Simulation summary

When a substrate-free HfO2 film 6 cation layers thick, cut parallel to the (101) plane of the tetragonal P42/nmc crystal (indexed on a 3.6 × 3.6 × 5.2 Å cell, bare, doped with 1 Zr for Hf per 45 Å² cell, dopants in the middle layers) is calculated with r2SCAN+rVV10 (remark: not checked against measurements; the doped film is only metastable), the mean effective co-ordination number of zirconium is 6.9, the mean Zr–ligand bond length is 2.161 Å, the mean QTAIM charge of Zr is 2.70 e and the mean per-bond change in bond vector at large distances from the dopants is 0.00 Å.